Simulation summary

We ran optPBE-vdW on SrLa2Te2F4 [I4/mmm] and found that its bulk modulus is 66 GPa.
We ran rVV10 on TiAs2O6Cl2 [P-3, trigonal] and found that its shear modulus (Hill average) is 14.22 GPa, its Young's modulus (Hill average) is 32.29 GPa, its elastic constant C11 is 55.43 GPa, its elastic constant C12 is -1.26 GPa and its elastic constant C13 is 5.69 GPa.
We ran PBEsol on Rb2TlKH4 [Cmmm] and found that its bulk modulus is 15 GPa.
When Y3C [R-3m, rhombohedral] is calculated with MACE-MPA-0 (machine-learned potential), the volume is 26 Å³ per atom.